Simulation summary

At the WC level, D019 Co3Mo(0001) (6.0 Å thick film) shows an E_vac − EF of 4.8 eV.
According to DFT-r2SCAN, a (10-10) film of Y2Pt4InAl (about 8 Å thick, with Ag for the outermost Pt) has an E_vac − EF of 3.5 eV.
According to r2SCAN+D3(BJ)-ATM, monoclinic AlAg6(001) (space group C2/m, monoclinic) (18.8 Å thick film) has an E_vac − EF of 4.0 eV.
According to DFT-HSE06, tetragonal In3Sr2Ba(101) (space group P4/mmm, tetragonal) (7.7 Å thick film) has an E_vac − EF of 2.9 eV.
At the r2SCAN+SOC level, tetragonal AlWTa2(110) (space group P4/mmm, tetragonal) (9.4 Å thick film) shows an E_vac − EF of 5.0 eV.
According to r2SCAN+rVV10, the (100) surface of TaPt2Ni (space group Pmmn) (4.4 Å film) has an E_vac − EF of 5.2 eV.
According to DFT-PBEsol, tetragonal InY2La(100) (space group I-4m2, tetragonal) (9.5 Å thick film) has an E_vac − EF of 3.2 eV.
At the HSE12 level, orthorhombic PdLa3(110) (space group Cmcm, orthorhombic) (11.0 Å thick film) shows an E_vac − EF of 2.6 eV.
According to DFT (LDA), the (010) surface of LaPTe (space group Pnma) (10.1 Å film) has an E_vac − EF of 4.2 eV.
According to DFT-r2SCAN, rhombohedral SnSi3C(11-20) (space group R3m, rhombohedral) (5.5 Å thick film) has an E_vac − EF of 4.6 eV.
At the optB88-vdW level, rhombohedral Zn2Pt3Ti2(0001) (space group R-3m, rhombohedral) (13.2 Å thick film) shows an E_vac − EF of 4.7 eV.
At the DFT-PBEsol level, the (100) surface of CaRuGa2 (space group Pnma) (7.3 Å film) shows an E_vac − EF of 4.1 eV.
At the r2SCAN+D3(BJ)-ATM level, an I atom occupying a Te lattice site (site 3 of 6) in a sheet of SnSb3Te6 (1 of 12 replaced) (remark: doubtful) shows an E_vac − EF of 5.0 eV.
At the DFT-r2SCAN level, a (0001) film of MnIr2Al4 (about 13 Å thick (on the ordered crystal's own axes), with In for the outermost Al) (remark: doubtful) shows an E_vac − EF of 4.0 eV.
At the r2SCAN+SOC level, cubic NbFr2Br6(110) (space group Fm-3m, cubic) (15.2 Å thick film) shows an E_vac − EF of 4.3 eV.
At the DFT-PBEsol level, a (001) slab of ZnZr2C (slab thickness of about 9 Å, surface indexed in the ordered cell) shows an E_vac − EF of 3.8 eV.
At the DFT-PBEsol level, cubic Ni8N(111) (space group Fm-3m, cubic) (12.3 Å thick film) shows an E_vac − EF of 5.4 eV.
According to DFT-PBEsol, the (110) surface of TiIr2In (space group P4/mmm) (8.4 Å film) has an E_vac − EF of 4.6 eV.
According to HSE03, the (110) surface of CoPtZn2 (space group Fm-3m) (10.4 Å film) has an E_vac − EF of 4.7 eV.
According to MS-B86bl, cubic NiAuSb(110) (space group F-43m, cubic) (4.2 Å thick film) has an E_vac − EF of 4.6 eV.
According to DFT (LDA), the (10-10) surface of Sc3Ga4Ge2 (space group P-62m) (17.8 Å film) has an E_vac − EF of 3.7 eV.
According to DFT-PBEsol, tetragonal FeCaPN(100) (space group P4/nmm, tetragonal) (7.3 Å thick film) has an E_vac − EF of 3.7 eV.
At the r2SCAN+SOC level, the (100) surface of MgAuZn2 (space group I-4m2) (12.2 Å film) shows an E_vac − EF of 4.2 eV.
At the rev-vdW-DF2 level, hexagonal AlHf6As2(10-10) (space group P-62m, hexagonal) (18.8 Å thick film) shows an E_vac − EF of 3.9 eV.